Computed values

DFT-PBE run on Li₂Nb₂O₇Sr in Cmcm, under biaxial strain of +1.5% in the (001) plane finished: maximum first-shell O–neighbour separation r_max = 2.265 Å, lattice strain Δd/d_0 of the (001) planes = -0.953 %